[HSE] hexagonal lanthanum oxide (space group P-3m1), Cr-on-La substitution, charge -2, spin 5/2, about C1 symmetry, nucleus: La with 7 O at 2.39 to 2.76 Å, 5.4 Å from the atom with the most spin (remark: hardly checked against measurements for such a metal; this charge is never the stable one; the ground state is unsure; the isotropic part lacks core polarization): ¹³⁹La A-tensor principal component (smallest in magnitude) = 2.15 MHz, principal ¹³⁹La hyperfine coupling of second-largest magnitude = 2.20 MHz, ¹³⁹La A-tensor principal component (largest in magnitude) = 2.97 MHz